First-principles data

DFT-r2SCAN run on quartz (SiO2) in P3221, C_i defect, q = -2 (remark: such values missed their lab check) finished: O 1s binding energy shift from the defect-free crystal in the initial-state approximation, for one atom 3.1 Å from the defect centre (lower value of 2 site types at this distance) = -2.02 eV, O 1s BE(defective) − BE(pristine), initial state only, single atom, higher-valued of 2 kinds of site at 3.1 Å from the defect centre = -1.63 eV, initial-state O 1s BE shift vs. pristine bulk (one atom, 3.3 Å from defect center) = -2.03 eV, O 1s binding energy shift from the defect-free crystal in the initial-state approximation, for one atom 3.5 Å from the defect centre (lower value of 2 site types at this distance) = -1.85 eV, O 1s BE(defective) − BE(pristine), initial state only, single atom, higher-valued of 2 kinds of site at 3.5 Å from the defect centre = -1.72 eV, initial-state O 1s BE shift vs. pristine bulk (one atom, 4.0 Å from defect center) = -2.96 eV
DFT-r2SCAN run on monoclinic HfO2 in P21/c, Li_Hf defect, q = -3 (remark: such values missed their lab check) finished: initial-state O 1s BE shift vs. pristine bulk (one atom, 1.9 Å from defect center) = -1.28 eV, initial-state O 1s BE shift vs. pristine bulk (one atom, 2.0 Å from defect center) = -1.34 eV, initial-state O 1s BE shift vs. pristine bulk (one atom, 2.2 Å from defect center) = -1.19 eV, initial-state O 1s BE shift vs. pristine bulk (one atom, 2.3 Å from defect center) = -1.20 eV, initial-state O 1s BE shift vs. pristine bulk (one atom, 2.4 Å from defect center) = -1.04 eV, initial-state O 1s BE shift vs. pristine bulk (one atom, 2.5 Å from defect center) = -1.25 eV
DFT-r2SCAN run on HfZrO4 in Pc, S_O defect, polar orthorhombic phase, alternating Hf/Zr (001) layers, charge state +2, O site coordinated by 2 Hf (2.04–2.13 Å) and 1 Zr (2.17 Å) (remark: such values missed their lab check) finished: initial-state O 1s BE shift vs. pristine bulk (one atom, 1.7 Å from defect center) = 2.52 eV, average initial-state O 1s core-level shift (CLS, binding-energy scale) from pristine bulk for 2 atoms in the shell 2.7 Å from the defect center, lower in value of the shell's 2 environments = 0.34 eV, O 1s BE(defective) − BE(pristine), initial state only, single atom, higher-valued of 2 kinds of site at 2.7 Å from the defect centre = 0.61 eV, initial-state O 1s core-level binding-energy shift relative to the perfect crystal, averaged over 2 atoms 2.8 Å from the defect center = 0.24 eV, initial-state O 1s BE shift vs. pristine bulk (one atom, 3.0 Å from defect center) = 0.36 eV, O 1s binding energy shift from the defect-free crystal in the initial-state approximation, for one atom 3.1 Å from the defect centre (lower value of 2 site types at this distance) = 0.21 eV
DFT-r2SCAN run on monoclinic ZrO2, V_Zr–V_O center, -2 charge state, on the oxygen site with 3 zirconium neighbors between 2.05 and 2.16 Å (remark: such values missed their lab check) finished: O 1s BE(defective) − BE(pristine), initial state only, single atom, higher-valued of 2 kinds of site at 3.1 Å from the defect centre = 0.15 eV, initial-state O 1s BE shift vs. pristine bulk (one atom, 3.2 Å from defect center) = -0.08 eV, O 1s binding energy shift from the defect-free crystal in the initial-state approximation, for one atom 3.3 Å from the defect centre (lower value of 2 site types at this distance) = -1.06 eV, O 1s BE(defective) − BE(pristine), initial state only, single atom, higher-valued of 2 kinds of site at 3.3 Å from the defect centre = -0.24 eV, initial-state O 1s BE shift vs. pristine bulk (one atom, 3.4 Å from defect center) = -1.04 eV, initial-state O 1s BE shift vs. pristine bulk (one atom, 4.1 Å from defect center) = -0.21 eV